monoclinic HfSnO4 [#11] / r2SCAN+rVV10 / mean electron mass: 0.43 electron masses
Al2S3 [R-3c], +3% biaxial strain in the (0001) plane / PET-MAD-S 1.6 (machine-learned potential) / energy relative to the unstrained cell: 20.48 meV/atom / mean in-plane stress, positive in tension: 6.077 GPa
orthorhombic NaScHf2O6 [#38] / DFT (PBE) / mean electron mass: 0.62 electron masses
rhombohedral CoAl5 [#167] / PET-OMat-S (machine-learned potential) (remark: without LO-TO splitting) / top optical phonon: 404 cm⁻¹
monoclinic Sc2Cd3SnO8 [#8] / SevenNet-0 (machine-learned potential) / energy of formation: -2.00 eV per atom
rhombohedral perovskite CsGeBr3 / GW (G0W0@PBE) / calculated band gap: 1.05 eV
rhombohedral MoIr [#166], biaxially strained by +1.5% in the (0001) plane / r2SCAN meta-GGA / calculated band gap: 0.00 eV [measured: unstrained MoIr (Pmma): band gap = 0 eV (a metal, no gap)]
monoclinic TiMnPb2Si2 [#12] / DFT (PBEsol) / mean distance from the Ti site to its 10 nearest neighbours: 2.810 Å